Simulation summary

AlN(0001) with 75% F coverage relative to the top-layer Al sites, surface F atom (bonded to Al; level with the adsorbate-free surface's top heavy atom; one of 2 alike) beside reacted SiH2Cl2 (split into ClH2Si (on Al and F) and Cl (on Al)), coverage 1.00 × 10¹⁴ cm⁻² / PBEsol ΔSCF on r²SCAN+rVV10 geometries (remark: its lab check passed, but had no case like this; the slab has an unscreened polarization field; the slab's own field lowers the top's lines by roughly 0.55 eV against the substrate's; other products may be lower) / core-level F 1s binding energy (from the vacuum level of the adsorbate-free surface, calibrated to one measured line) 690.14 eV
H-terminated 4H-SiC(0001) (one H per surface Si), F atom (bonded to Si of the surface; one of 2 alike) of reacted ClF3 (split into ClF (with no bond to the surface) and 2 × F (on Si)), coverage 1.02 × 10¹⁴ cm⁻² / r²SCAN ΔSCF on r²SCAN+rVV10 geometries (remark: other products may be lower) / core-level F 1s binding energy (from the vacuum level of the adsorbate-free surface, calibrated to one measured line) 690.82 eV
bare (0001) β-Si$_{3}$N$_{4}$, F atom (bonded to S; one of 5 alike) of intact adsorbed SF6, coverage 0.67 × 10¹⁴ cm⁻² / PBEsol ΔSCF on r²SCAN+rVV10 geometries (remark: its lab check passed, but had no case like this; the surface is metastable, as it has a lower form; at best metastable, as a reacted form is lower; less sure, as electrons probably drifted into a level that the hole pulls down) / core-level F 1s binding energy (from the vacuum level of the adsorbate-free surface, calibrated to one measured line) 693.94 eV
hydroxylated ($\bar{1}$11) surface of monoclinic HfO$_{2}$ (2.3 terminal OH/nm², 2.3 bridging OH/nm², 2.3 H$_{2}$O/nm²), F atom (bonded to Mo, and to Hf of the surface; accepting an H bond from O; F-Mo 2.12 Å, F-surface Hf 2.16 Å; one of 2 alike) of intact adsorbed MoF6, coverage 0.76 × 10¹⁴ cm⁻² / r²SCAN ΔSCF on r²SCAN+rVV10 geometries (remark: its lab check passed, but had no case like this; a bond of the surface opens) / core-level F 1s binding energy (from the vacuum level of the adsorbate-free surface, calibrated to one measured line) 689.58 eV